Calculated properties

* InGaO3 (R3c): DFT-PBEsol calculated band gap 1.67 eV; vs experiment: InGaO3 (β-Ga2O3 type, C2/m): band gap 3.3 eV (approximate)